DFT results

According to DFT-LDA, 1T-titanium(IV) sulfide (+2% [0001] uniaxial strain) has a density of states within about 0.2 eV of the Fermi level of 0.228 states/eV per atom, a mean Fermi velocity of 3.735 10⁵ m/s, an energy relative to the unstrained cell of 1.226 meV/atom and a uniaxial stress, positive in tension of 1.119 GPa. According to PBEsol+SOC, Al$_5$Co$_2$Mn in I4/mmm has a density of states within about 0.2 eV of the Fermi level of 0.424 states/eV per atom, a largest spin moment on one atom of 2.117 μB and a largest orbital moment on one atom, in size of 0.011 μB. At the r2SCAN meta-GGA level, Nb$_6$SiW in Pm$\bar{3}$ (using the V$_6$WSi cell parameters) shows a density of states within about 0.2 eV of the Fermi level of 0.509 states/eV per atom, a shear modulus (Hill average) of 147.4 GPa, a Young's modulus (Hill average) of 399.5 GPa, an elastic constant C11 of 742.9 GPa, an elastic constant C12 of 318.7 GPa and an elastic constant C44 of 115.1 GPa. At the WC level, BaZrPd2Sb2 in P-3m1 shows a density of states within about 0.2 eV of the Fermi level of 0.489 states/eV per atom.